Simulation summary

Calculations on C8H8BrNTe2 [P2_1] with PBEsol+D3(BJ) yield an average DOS within approximately ±0.4 eV of the Fermi level of 0.095 states/eV per atom.